orthorhombic CrMn2KO6 (Cmcm, No. 63) by r2SCAN+U => calculated density 3.55 g/cm³, signed distance to the hull of all other phases (positive above) -23 meV/atom